Calculated properties

With DFT (r2SCAN), we obtain for the 193Ir Mössbauer spectrum of Co2RhIr in I-4m2 a quadrupole splitting (Ir) of -0.36 mm/s, a field gradient Vzz (Ir) of -2.34 ×10²¹ V/m² and a field gradient's asymmetry (Ir) of 0.00. Calculations on interstitial H in AgScS2 in P-3m1 with DD-RSH-CAM yield a transition level above valence band (+1/-1) of 1.57 eV and a transition level below conduction band (+1/-1) of 0.64 eV. With r2SCAN+rVV10, we obtain for Ca2PbHgCl8 in P2/m a field gradient Vzz (Hg) of 5.94 ×10²¹ V/m², a field gradient's asymmetry (Hg) of 0.37, a quadrupole coupling size (Hg) of 55.6 MHz and a highest NQR line (Hg) of 28.4 MHz. With r2SCAN with HSE06 band edges, we obtain for promethium incorporated on the calcium sublattice (PmCa) in Ca2O4Zr in Pbam (growth conditions giving the lowest defect formation energy) (remark: further charges may be stable) a formation energy with Fermi level at valence band top (charge 0) of 0.58 eV. With DFT (r2SCAN), we obtain for BaO6RhTe in P312 a rms displacement along one axis at 0 K (Ba) of 0.039 Å, a rms displacement along one axis at 0 K (Rh) of 0.032 Å, a rms displacement along one axis at 0 K (Te) of 0.031 Å and a rms displacement along one axis at 0 K (O) of 0.057 Å. With DFT (r2SCAN), we obtain for BaSrInGa in F-43m an energy above hull of 102 meV/atom, a cohesive energy of 2.71 eV/atom, a states at Fermi level of 0.06 per eV per atom, an unenhanced Sommerfeld coefficient of 0.60 mJ/(mol K²) and a density of 4.91 g/cm³. Calculations on PtSr2Zn in P2_1/m with DFT (r2SCAN) yield a field gradient Vzz (Pt) of 12.1 ×10²¹ V/m² and a field gradient's asymmetry (Pt) of 0.81. With DFT (r2SCAN), we obtain for Sc2FeAl in P4/mmm a magnon bandwidth of 762 meV. Calculations on Fe on Zr's site in amorphous ZrO2 (mean over sites) with hybrid DFT (HSE06) (remark: this method failed its lab check; a learned potential made the glass) yield an effective correlation energy U (charge -1) of 2.28 eV. Calculations on FeVSe2 in P-4m2 with r2SCAN+rVV10 yield a rms displacement along one axis at 0 K (Fe) of 0.045 Å, a rms displacement along one axis at 0 K (V) of 0.044 Å and a rms displacement along one axis at 0 K (Se) of 0.044 Å. Calculations on O3S4Sr3V2 in P6_3 with DFT (r2SCAN) yield a rms displacement along one axis at 0 K (Sr) of 0.046 Å, a rms displacement along one axis at 0 K (V) of 0.043 Å, a rms displacement along one axis at 0 K (O) of 0.065 Å and a rms displacement along one axis at 0 K (S) of 0.055 Å. Calculations on C16H8Cl2Cu2N4O2 in P-1 with r2SCAN+SOC (remark: The undoped crystal's own electrons and holes change the coefficient by 10 μV/K or more up to 10¹⁹ per cm³ at 300 K, up to 10²⁰ at 600 K and up to 10²¹ at 900 K, and the second set's often at heavier doping and lower temperature too. Those values hang on the gap, and on giving electrons and holes the same relaxation time. r2SCAN usually makes a gap too narrow. HSE06 gives these bands a gap of 0.80 eV; The holes are so heavy that they may hop rather than move in bands, which the calculation assumes) yield a undoped Seebeck coefficient with scattering by density of states (300 K) of -17 μV/K.